First-principles data

r2SCAN+rVV10 predicts that the etch step *Zn + *OH + HF(g) + NH3(g) → *Zn-F + H2O(g) + NH3(g) (HF turning OH into H2O, with NH3 as the proton's relay, with its F going to Zn) on amorphous InGaZnO4 (6.9 OH/nm²) (1.16 nm² surface cell) (remark: one patch of a glass that a learned potential made; the saddle covers only a later part of the step; the surface is metastable, as it has a lower form) has an oxygen-zinc distance in the transition-state geometry, for the bond that breaks of 3.56 Å and a lower bound on the imaginary frequency of the transition state of 201 cm-1.